DFT (r2SCAN) gives Y3Ru2Ge3 in Cmcm a plasma frequency of 2.16 eV, a rms Fermi velocity of 3.02 ×10⁵ m/s, a resistivity times mean free path of 34.0 ×10⁻¹⁶ Ω m², a lowest plasma frequency of 1.72 eV, a highest plasma frequency of 2.79 eV and a resistivity times mean free path along best axis of 21.8 ×10⁻¹⁶ Ω m².

DFT (r2SCAN) gives CuPt6Cr in Fm-3m, No. 225 a bulk modulus of 240 GPa.

r2SCAN+U+rVV10 predicts that Tl2InCrBr6 in P21/c has a calculated least direct gap of 0.72 eV and a calculated band gap with spin-orbit coupling of 0.71 eV.

r2SCAN+rVV10 gives In2Ba3Sb4 in C2/c, No. 15 a distance to the next valence band of 0.35 eV.